Computed values

SiC (space group F-43m), under uniaxial compression along [110], all other stress components relaxed by r2SCAN meta-GGA (remark: not checked against measurements; in r2SCAN an instability sets in before the peak) -> compressive σ_ideal (Cauchy stress, first peak) 142.2 GPa, nominal compressive strain at the stress maximum 20 %, theoretical strength as a fraction of the modulus of elasticity E 0.289
a Si vacancy near the interface of nitrided SiO2 on the polar faces of 4H-SiC, 0.6 Å into the 4H-SiC from interface 1, the Si face, (0001), of 4H-SiC against nitrided SiO2, at a site bonded to 3 C + 1 N by r2SCAN meta-GGA (remark: one site in one model; the defect moves or rebonds away from this site; the same calculation in HSE06 missed its lab check) -> Hubbard U of the defect level, U_eff, with q = +1 as the middle charge state 0.56 eV
RuSi (space group Pm-3m), strained along the (110) plane normal, no lateral cell relaxation by r2SCAN meta-GGA -> length of the most stretched Ru–Si bond at 0% tensile strain 2.523 angstrom, length of the most stretched Ru–Si bond at 1.2% tensile strain 2.543 angstrom, length of the most stretched Ru–Si bond at 3% tensile strain 2.574 angstrom, length of the most stretched Ru–Si bond at 6% tensile strain 2.625 angstrom
a free-standing (111) film of 6 cation layers cut from polar orthorhombic (Pca21) Hf0.5Zr0.5O2, polar axis c, Hf and Zr in alternate planes, with 1 × (OH⁻ added on the positive face and H⁺ added on the negative face), doped with 2 N for O and 1 O vacancy per 45 Å² cell, dopants in the middle layers by r²SCAN on r²SCAN+rVV10 geometries (remark: not checked against measurements; sensitive to the arrangement of H; its sign can depend on which middle layer the dopants took) -> doping-induced shift of the vacuum level at the positive polar face relative to that at the negative polar face 0.10 eV